First-principles data

[PBEsol ΔSCF on r2SCAN geometries] zinc-blende GaP in F-43m, Te on P's site next to a vacancy of Ga, charge -2, atom: Te with 3 Ga at 2.61 Å, part of the defect (remark: such values missed their lab check, which had only other elements; one k-point can split like atoms by about 0.3 eV): Te 3d BE shift referenced to the tellurium-on-phosphorus defect with charge +1 = -1.23 eV
[PBEsol ΔSCF on r2SCAN geometries] diamond cubic Si in Fd-3m, Ge on Si's site next to Te on Si's site, charge 0, atom: Te with 3 Si at 2.63 to 2.66 Å and 1 Ge at 2.76 Å, part of the defect (remark: such values missed their lab check, which had only other elements; one k-point can split like atoms by about 0.3 eV; less sure, as charge may have moved towards the hole): Te 3d BE shift referenced to the tellurium-on-silicon defect with charge +2 = -1.15 eV